Simulation summary

At the r2SCAN meta-GGA level, an ordered alloy with silicon at a site fraction x = 1/8 on the gallium sublattice of GaAs (F-43m) (Ga7SiAs8 (F-43m), uncharged cell, pure shear stress on (111) along [11-2], other stresses zero) shows a bond distance r_Ga–As (bond with the largest elongation, shear strain 38.5%) of 2.615 Å, a bond distance r_Ga–As (bond with the largest elongation, shear strain 42%) of 2.644 Å, a bond distance r_Ga–As (bond with the largest elongation, shear strain 43.8%) of 2.674 Å and a bond distance r_Ga–As (bond with the largest elongation, shear strain 44.6%) of 2.740 Å.